cubic Ti2MnCo (space group Fm-3m), double counting: fixed, bands: r2scan, kelvin: 600
functional: r2SCAN+DMFT at 600 K with a fixed double counting, paramagnetic
paramagnet's gap by DMFT: 0.0 eV
mass enhancement by DMFT: 1.28
electronic heat capacity coefficient γ by DMFT, per formula unit: 4.8 mJ/(mol K²)
lasting local moment by DMFT: 0.14 μB
largest instantaneous local moment along one axis by DMFT: 1.69 μB

monoclinic SmBiMoO5 (space group C2/m)
functional: r2SCAN+rVV10
energy of formation: -2.42 eV per atom

cubic VW (space group Pm-3m), (310) facet
functional: r²SCAN
work function: 3.94 eV

La2InGaO6 (space group P21/c), no spin
functional: r2SCAN+U
energy of formation: -2.94 eV per atom